α-cristobalite SiO2(101) with 4.9 single silanols per nm², C atom (bonded to 2 H, C and Al; C-C 1.54 Å, C-Al 2.00 Å; one of 2 alike) of intact adsorbed Al(iBu)3, coverage 0.61 per nm²; PBEsol ΔSCF on r²SCAN+rVV10 geometries (remark: not checked against measurements); core-level C 1s binding-energy shift (relative to C bonded to 2 H, C and Al in gaseous Al(iBu)3): -0.65 eV
NH3 adsorbed on Si-terminated TaSi2(10-12); optB88-vdW//rev-vdW-DF2 (remark: the same calculation in rev-vdW-DF2 missed its lab check on binding energies); harmonic free energy of adsorption at 10 Pa (200 °C): 0.33 eV; harmonic free energy of adsorption at 10 Pa (300 °C): 0.56 eV; harmonic free energy of adsorption at 10 Pa (400 °C): 0.79 eV
gaseous AlCl2(NiPr2), name: dichloro(diisopropylamido)aluminium; ωB97X-D3(BJ); Al-Cl distance (center to ligand): 2.088 Å; Al-N distance: 1.755 Å; Cl-Al-Cl angle: 116 degrees; smallest Cl-Al-N angle: 120 degrees; largest Cl-Al-N angle: 124 degrees
gas-phase dissociative electron attachment e⁻ + InH(OtBu) → InH + OtBu⁻; CCSD(T)//ωB97X-D3(BJ) (remark: not checked against measurements); thermochemical threshold energy at 0 K: 0.09 eV
2H-WSe2 (space group P63/mmc), N on Se's site next to O on Se's site, 2H polytype, at the measured lattice, charge -1, atom: O with 3 W at 2.09 Å and 1 N at 2.40 Å, part of the defect; HSE06 ΔSCF on r²SCAN geometries (remark: such values missed their lab check); core-level O 1s binding-energy shift (relative to O on Se's site at charge 0): -0.75 eV
amorphous Ga-Zn oxide (Ga:Zn = 1:1), O atom (neighbours Ga at 1.78 Å (which has 4 O), Ga at 1.82 Å (3 O); 3.84 Å from the defect) at an O vacancy holding one H (charge -1; as H on metal; the missing O was bonded to 2 Ga and 2 Zn; nearest metals Zn at 1.9 Å, Ga at 2.1 Å, Ga at 2.1 Å, Zn at 2.2 Å and Zn at 3.2 Å); r2SCAN (remark: such values missed their lab check; a learned potential made the glass; metals trap two of the electrons, and in HSE06 such forms are almost never as stable as charge +1); quadrupole coupling C_Q of ¹⁷O: 4.61 MHz; field-gradient asymmetry η: 0.53
alpha-AlF3 (space group R-3c, rhombohedral), arsenic substituting for aluminum; HSE06; highest stable charge: 2 e; lowest stable charge: -3 e
(110)-oriented silicon terminated with one hydrogen per topmost surface atom, reaction Si-H* + SiH3Cl → Si-SiH3* + HCl, 1.25 nm² cell; rev-vdW-DF2//r²SCAN+rVV10 (remark: r2SCAN+rVV10 missed its lab check on barriers); activation barrier (from the adsorbed state): 2.13 eV; transition-state energy (relative to the separated reactants): 1.92 eV
non-crystalline In–Ga–Zn oxide with [In]:[Ga]:[Zn] = 4:1:1, mean spectrum of 8 random O atoms, defect-free, quenched sample 1, 1 eV broadening, energy scale calibrated to ZnO's measured peak; LAK with a full core hole on r²SCAN geometries (remark: such values missed their lab check; a learned potential made the glass); onset of the O K-edge absorption (where the cross-section reaches 0.25 Mb): 531.48 eV; centroid of the O K-edge absorption (over 528 to 548 eV): 538.40 eV; peak energy of the O K-edge absorption (1st of 2 peaks): 533.6 eV; peak energy of the O K-edge absorption (2nd of 2 peaks): 537.6 eV
polar Pca2₁ HfO2 containing Ga on 18.8% of cation sites together with compensating O-site vacancies on 4.69% of O sites, stress-free, one quasi-random Hf26Ga6O61 cell, lowest unconstrained path found for polarization reversal in 32 formula units; r²SCAN+rVV10; volume per cation site (at the transition state): 32.20 Å³; calculated band gap (at the transition state): 3.94 eV
PtAl (space group P213, cubic), free-standing [110] NW (diameter 0.95 nm), 34 atoms per repeat, as Al17Pt17; RPBE on rescaled r²SCAN geometries (remark: this method missed its lab check on elements' work functions; partly reconstructed from the ideal cut); work function: 4.33 eV
TaN (space group P-6m2, hexagonal), V_N–F complex, F next to 6 Ta and 8 N, including the vacancy's formation, F taken from F2 gas, removed N referred to the pure element; PBEsol on rescaled r²SCAN geometries (remark: not checked against measurements); solution energy (without zero-point energy): 3.01 eV; solution energy (with zero-point energy from r2SCAN): 3.04 eV
monoclinic HfO2, palladium substituting for hafnium, net spin 1 μB at charge -3 and 0 μB at charge -4; HISS (remark: it has rearranged away from the named sites; a lower electronic state was found; such values missed their lab check); relaxation energy (charge -3, from the geometry of charge -4): 2.12 eV; relaxation energy (charge -4, from the geometry of charge -3): 2.07 eV
clean Si-Co-Si trilayer-terminated CoSi2(111), surface Si atom (bonded to 3 Co and 3 Si, and to Br of the adsorbate; level with the adsorbate-free surface's top heavy atom; one of 2 alike) beside reacted Br2 (split into 2 × Br (on Co and Si)), coverage 0.91 per nm²; r²SCAN+rVV10 (remark: other products may be lower); shortest bond length Si-Co: 2.22 Å; longest bond length Si-Co: 2.33 Å; shortest bond length Si-Si: 2.56 Å; longest bond length Si-Si: 2.61 Å; bond length Si-Br (to the adsorbate): 2.36 Å
the first transition state in the aqueous cleavage of the Hf-N bond of Hf(OH)3-NH2 (a cluster model of the oxidised surface of a nitride of Hf) by HF with H3O⁺, 3 further explicit waters, etchant at 1 mol/L, its parts already together, a path on which the metal first binds the new group; at this point: Hf-F forms; ωB97M-V/SMD//B3LYP-D4; Hf-N Wiberg bond order (bond to the leaving group): 0.41; intrinsic atomic orbital charge on the central Hf: 1.75 e; intrinsic atomic orbital charge on the leaving N: -0.78 e; Hf-F Wiberg bond order (forming bond): 0.10
sinoite (Si2ON2), arsenic substituting for silicon; HSE06; distance from the As atom to its nearest neighbour, O (charge +1): 1.70 Å; displacement of the As atom from the lattice site (charge +1): 0.02 Å; distance from the As atom to its nearest neighbour, N (charge -1): 1.89 Å; displacement of the As atom from the lattice site (charge -1): 0.38 Å; distance from the As atom to its nearest neighbour, N (charge -3): 1.94 Å; displacement of the As atom from the lattice site (charge -3): 0.63 Å
BCl adsorbed on Mo(321); RPBE//rev-vdW-DF2 (remark: the same calculation in rev-vdW-DF2 missed its lab check; some starts fell apart, so it may be short-lived); formation energy (against BH3(g), HCl(g) and H2(g)): -2.37 eV
amorphous Al2O3 with 7.2 OH/nm², MoCl5 adsorbed on a full inhibitor layer of acetic acid (bound by AcOH + OH* → C2H3O2* + H2O; 5.4 per nm²), less one molecule per cell,, 1.11 nm² cell, gas at 10 Pa; transition-state theory on HSE06-D3(BJ)//r²SCAN+rVV10 (remark: not checked against measurements; one patch of a glass that a learned potential made; the reference layer relaxed to a lower form; the slab has a lower form; with estimated vibrations); log10 of the equilibrium fractional coverage by the intact molecule, ignoring reactions (400 °C): -6.1
aqueous reaction with reactants HF and SiHF2(SiH3) and products SiHF3 and SiH4, undissociated molecules at 1 mol/L in pure water, no explicit solvent; ωB97M-V/C-PCM//B3LYP-D4 (remark: checked against only a few measurements); Gibbs energy of reaction at 25 °C: -158.4 kJ/mol
reaction SiH4* + Br* → SiH3* + HBr* on Si-terminated ZrSi2(021) (axes c < a < b); rev-vdW-DF2 (remark: a lower path, on which other bonds change too, may exist); Si-H distance in the transition state (breaking bond): 1.94 Å; H-Br distance in the transition state (forming bond): 1.64 Å; magnitude of the transition state's imaginary frequency (rigid slab): 426 cm-1; net Bader charge on the adsorbate in the transition state: -0.25 e; zero-point correction to the forward barrier: -0.13 eV
gaseous Si(NCO)4⁻, doublet, anion of: tetrakis(isocyanato)silane; ωB97X-D3(BJ); Hirshfeld charge on the Si atom: 0.58 e; least positive Hirshfeld charge on one isocyanato ligand: -0.76 e; most positive Hirshfeld charge on one isocyanato ligand: -0.27 e; Hirshfeld spin population on the Si atom: 0.05; lowest Hirshfeld spin population on one isocyanato ligand: 0.00; highest Hirshfeld spin population on one isocyanato ligand: 0.91
N(CH3)2 adspecies on the Si-terminated (011) surface of IrSi (cell axes b < a < c); RPBE//rev-vdW-DF2 (remark: the same calculation in rev-vdW-DF2 missed its lab check); formation energy (against CH4(g), NH3(g) and H2(g)): 1.71 eV
clean (111) facet of Cu2O, ordered monolayer of the thiol C6H6S (R-SH → RS* + H*, R = phenyl, H* on a surface anion); r²SCAN+rVV10 on rev-vdW-DF2 geometries (remark: not checked against measurements; a non-stoichiometric surface may be more stable; a small difference, which magnifies errors; at one density or more, the molecules pull a cation off the surface, and may etch it; at one density or more, includes a rearrangement of the surface); reaction energy per added molecule (on going from 3.23 to 4.84 per nm², negative if favourable): -1.5 eV
gas-phase dissociation BMe3(PH3)⁺ → BMe3⁺ + PH3; ωB97M-V//ωB97X-D3(BJ) (remark: not checked against measurements); dissociation energy at 0 K: 1.06 eV
gas-phase reaction V(NtBu)(OiPr)3 → V(NtBu)(OH)(OiPr)2 + propene; r²SCAN-D4//PBE0-D3(BJ) (remark: not checked against measurements); reaction enthalpy at 298 K: 79.4 kJ/mol
β-Ga2O3 (C2/m) with Ti on 2.5% of the Ga sites (9.5×10²⁰ cm⁻³), periodic array of neutral dopants, site beside 6 O, at the undoped r2SCAN lattice, no spin-orbit coupling; r2SCAN (remark: not checked against measurements; dopant states pin the Fermi level, so the carrier count is an estimate); Fermi level above the conduction band edge (undoped host with as many electrons in rigid bands): 0.337 eV; density of states at the Fermi level (undoped host with as many electrons in rigid bands): 6.5e+20 per eV per cm³
c-[C(CHC)CHCHCHCH] adsorbed on RuAl(100) with Al termination; r²SCAN+rVV10//rev-vdW-DF2 (remark: the same calculation in rev-vdW-DF2 missed its lab check); formation energy (against CH4(g) and H2(g)): 9.40 eV
bare Ru(0001) versus amorphous SiO2 with 4.1 OH per nm², initial uptake of RuO4 after the inhibitor butyl(dimethylamino)dimethylsilane (100 Pa; a layer with a one-molecule gap in each cell wherever it stays), precursor at 10 Pa; transition-state theory on optB88-vdW//r²SCAN+rVV10 (no better than guessing on published processes) (remark: r2SCAN+rVV10 missed its lab check on sticking probabilities; first steps on ideal surfaces, not a film's selectivity; one patch of a glass that a learned potential made; the limits are for a further step that takes 1 s or no time; the slab has a lower form; this approach missed its lab check on selectivity; uptake on Ru(0001) may be too high; uptake on SiO2 may be too high); lower limit of log10 of the uptake rate on Ru(0001) over that on SiO2 (350 °C): 7.7; upper limit of log10 of the uptake rate on Ru(0001) over that on SiO2 (350 °C): 9.6
zircon (ZrSiO4), bromine substituting for oxygen; DD-RSH-CAM (remark: this method missed its lab check); highest stable charge: 1 e; lowest stable charge: -1 e
second transition state in the aqueous cleavage of the Ge-H bond of Ge(OH)3-H by HF, 3 further explicit waters, etchant at 1 mol/L, associative path; at this point: Ge-H breaks and H transfer; B3LYP-D4/C-PCM; Ge-H distance (bond to the leaving group): 1.858 Å; magnitude of the imaginary frequency: 389 cm-1
Cl dopant at the O site of amorphous Ga-Zn-O with cation ratio Ga:Zn = 1:5, at an O site originally bonded to Ga at 1.82 Å, Ga at 1.84 Å, Zn at 1.98 Å, Fermi level at the conduction band minimum, against ½Cl2 and ½O2; HSE06 (remark: a learned potential made the glass; not checked against measurements; one site in one model); formation energy (charge +1): 2.31 eV
gas-phase reaction TeH → Te + H; ωB97M-V//PBE0-D3(BJ) (remark: spin-orbit coupling is treated only roughly); bond dissociation enthalpy at 298 K: 272.9 kJ/mol; Gibbs energy of reaction at 298 K and 1 bar: 248 kJ/mol; Gibbs energy of reaction at 500 K and 1 bar: 230 kJ/mol; Gibbs energy of reaction at 700 K and 1 bar: 211 kJ/mol